{"formula": "Sc₄N₂Te₃", "sg": "Pnma, #62", "xc": "HSE", "remark": "doubtful: it includes the strain energy of another functional's geometry", "formation energy [eV atom⁻¹]": -1.65}
{"formula": "HfMg₂GeO₆", "sg": "R3, #146", "xc": "SCAN", "formation energy [eV atom⁻¹]": -2.95}
{"formula": "GaAlIn₂ScN₅", "sg": "Cm, #8", "xc": "RPA@r2SCAN", "formation energy [eV atom⁻¹]": -0.74}
{"formula": "AuCu₃ZrLi", "sg": "R3m, #160", "xc": "GGA-PBEsol", "formation energy [eV atom⁻¹]": -0.19}
{"formula": "HfSeTe", "sg": "Cm, #8", "xc": "r2SCAN+D3(BJ)", "formation energy [eV atom⁻¹]": -1.26}
{"formula": "Sc6Zr3S2O", "sg": "C2/m", "xc": "GGA-PBEsol", "formation energy [eV atom⁻¹]": -1.06}
{"formula": "InAt₃", "sg": "C2/m, #12", "case": "atomically thin sheet, 1-layer slab", "xc": "r2SCAN+SOC", "remark": "doubtful: it includes the strain energy of another functional's geometry", "formation energy [eV atom⁻¹]": -0.36}
{"formula": "Al₃Co₅Fe₄", "sg": "Imm2, #44", "xc": "HSE", "remark": "doubtful", "formation energy [eV atom⁻¹]": -0.42}
{"formula": "MnAu6Cd2", "sg": "C2/m", "xc": "r²SCAN", "remark": "not the ground state; doubtful: it includes the strain energy of another functional's geometry", "formation energy [eV atom⁻¹]": -0.19}
{"formula": "Pb2SeO4F2", "sg": "C2/c", "xc": "HSE", "formation energy [eV atom⁻¹]": -1.42}
{"formula": "BiZnSrH", "sg": "P3m1, #156", "xc": "BEEF-vdW", "remark": "doubtful: it includes the strain energy of another functional's geometry", "formation energy [eV atom⁻¹]": -0.47}
{"formula": "CdSiSbAs", "sg": "I2₁2₁2₁, #24", "xc": "SevenNet-l3i5 (machine-learned potential)", "formation energy [eV atom⁻¹]": 0.00}
{"formula": "AlGaAu₂Ca", "sg": "P4/nmm, #129", "xc": "rev-vdW-DF2", "remark": "doubtful: it includes the strain energy of another functional's geometry", "formation energy [eV atom⁻¹]": -0.64}
{"formula": "Ag₆Pd₂Pt", "sg": "C2/m, #12", "xc": "r²SCAN", "formation energy [eV atom⁻¹]": -0.05}
{"formula": "RhCo₂PdO₆", "sg": "R3, #146", "xc": "r²SCAN", "remark": "doubtful: two programs disagree under PBEsol", "formation energy [eV atom⁻¹]": -0.98}
{"formula": "Y₃CaLi₂S₆", "sg": "C2/m, #12", "xc": "SG4", "formation energy [eV atom⁻¹]": -1.92}
{"formula": "PdIr₂Y₄", "sg": "R-3m, #166", "xc": "PET-MAD-S 1.6 (machine-learned potential)", "formation energy [eV atom⁻¹]": -0.87}
{"formula": "Al₂Pd₃Hf", "sg": "P-3m1, #164", "xc": "r²SCAN", "formation energy [eV atom⁻¹]": -0.83}
{"formula": "RuCuBr₆", "sg": "C2/m, #12", "xc": "r2SCAN+D3(BJ)", "formation energy [eV atom⁻¹]": -0.57}
{"formula": "Zn₃Cd₂S₄Se", "sg": "I-4m2, #119", "xc": "AM05", "remark": "doubtful: it includes the strain energy of another functional's geometry", "formation energy [eV atom⁻¹]": -0.64}
{"formula": "In3Te2", "sg": "R-3m", "xc": "PET-MAD-S 1.6 (machine-learned potential)", "formation energy [eV atom⁻¹]": -0.35}
{"formula": "La₄B₂O₅", "sg": "C2/m, #12", "xc": "GGA-PBEsol", "formation energy [eV atom⁻¹]": -2.47}
{"formula": "ScNaS₂", "sg": "R-3m, #166", "xc": "SevenNet-l3i5 (machine-learned potential)", "formation energy [eV atom⁻¹]": -1.76}
{"formula": "TiRuPtAl", "sg": "P4mm", "xc": "HSE", "remark": "doubtful: it includes the strain energy of another functional's geometry", "formation energy [eV atom⁻¹]": -1.09}
{"formula": "Sc4AsTe3", "sg": "I4/mmm", "xc": "PET-MAD-S 1.6 (machine-learned potential)", "formation energy [eV atom⁻¹]": -1.38}
{"formula": "GaIn₃Co₈Fe₄", "sg": "Pm-3m, #221", "xc": "LDA", "remark": "doubtful: it includes the strain energy of another functional's geometry", "formation energy [eV atom⁻¹]": 0.03}
{"formula": "Al₂GaAs₃", "sg": "Pmn2₁, #31", "xc": "PBEsol+D3(BJ)", "remark": "doubtful: it includes the strain energy of another functional's geometry", "formation energy [eV atom⁻¹]": -0.32}
{"formula": "NbV₅Ta", "sg": "P-1, #2", "xc": "HSE", "formation energy [eV atom⁻¹]": 0.03}
{"formula": "Zn₂Eu", "sg": "Imma, #74", "xc": "HSE", "formation energy [eV atom⁻¹]": -0.25}
{"formula": "Pb₂Ti₆O", "sg": "P-3m1, #164", "xc": "r²SCAN", "formation energy [eV atom⁻¹]": -0.77}
{"formula": "InPt₆Pd₂", "sg": "Imm2, #44", "xc": "vdW-DF-C09", "remark": "doubtful: it includes the strain energy of another functional's geometry", "formation energy [eV atom⁻¹]": -0.19}
{"formula": "Ag₆AsPS₆", "sg": "R3, #146", "xc": "GGA-PBEsol", "formation energy [eV atom⁻¹]": -0.10}